DFT results

a Si dangling bond (backed by three N) with added F near the interface of Si3N4 on the polar faces of GaN, 5.1 Å into the amorphous Si3N4 from interface 2, the N face, (000-1), of GaN against Si3N4 by r2SCAN (remark: one site in one model; shallow levels aren't counted; a lower structure may be missing) -> charge state stable throughout the band gap of GaN 0.00 e